Simulation summary

r2SCAN+rVV10 predicts that C9H11BO4 [P-1, No. 2] has an energy above hull (E_hull) of 231 meV atom⁻¹, an E_coh of 4.94 eV/atom and a ρ_calc of 1.52 g cm⁻³.

DFT (r2SCAN) predicts that FeAl2 [Fd-3m, No. 227] has a Bader partial charge averaged over Fe sites of -2.76 e and a Bader partial charge averaged over Al sites of 1.38 e.